Computed values

compound	space group	functional	result
PdCo2Nb2	P4/mbm, #127	r2SCAN	main component V_zz of the EFG tensor at Nb -3.70 ×10²¹ V/m²; Nb-site field-gradient asymmetry parameter 0.80; magnitude of the Nb quadrupole coupling constant 28.6 MHz; highest NQR transition frequency for Nb 4.52 MHz; main component V_zz of the EFG tensor at Co 6.86 ×10²¹ V/m²; Co-site field-gradient asymmetry parameter 0.17
C26H16N2S2	P-1	r²SCAN+rVV10	main component V_zz of the EFG tensor at N -9.42 ×10²¹ V/m²; N-site field-gradient asymmetry parameter 0.29; magnitude of the N quadrupole coupling constant 4.66 MHz; highest NQR transition frequency for N 3.82 MHz; main component V_zz of the EFG tensor at S 17.0 ×10²¹ V/m²; S-site field-gradient asymmetry parameter 0.70
ZrSeS	P3m1	r²SCAN+rVV10	main component V_zz of the EFG tensor at Zr -1.09 ×10²¹ V/m²; Zr-site field-gradient asymmetry parameter 0.00; magnitude of the Zr quadrupole coupling constant 4.64 MHz; highest NQR transition frequency for Zr 1.39 MHz; main component V_zz of the EFG tensor at Se -1.32 ×10²¹ V/m²; Se-site field-gradient asymmetry parameter 0.00
Pu4LiF10	P-1, #2	r²SCAN+U	main component V_zz of the EFG tensor at Li -0.02 ×10²¹ V/m²